{"formula": "CuIn₂Se₃Cl", "sg": "P1", "case": "neutral indium-site vacancy (site 2 of 2), 35-atom cell", "xc": "RS-DDH", "calculated E_gap (HOMO-LUMO) [eV]": 1.221, "total magnetic moment per cell [Bohr magnetons]": 1, "largest local magnetic moment (spin contribution) [Bohr magnetons]": 0.310}
{"formula": "ordered In₀.₅Al₀.₅Sb", "sg": "P4̄m2", "case": "neutral antimony-on-aluminum antisite, 32-atom cell", "xc": "PBEsol", "calculated E_gap (HOMO-LUMO) [eV]": 0.053}
{"formula": "perovskite YTiO3", "sg": "Pnma", "case": "Mo substituting for Ti, 1 in 8", "xc": "PBE0-1/3", "calculated E_gap (HOMO-LUMO) [eV]": 3.957, "total magnetic moment per cell [Bohr magnetons]": 10}
{"formula": "CsSrCO3F", "sg": "Amm2", "case": "La substituting for Sr, 1 in 4", "xc": "DD-RSH-CAM", "calculated E_gap (HOMO-LUMO) [eV]": 0.000}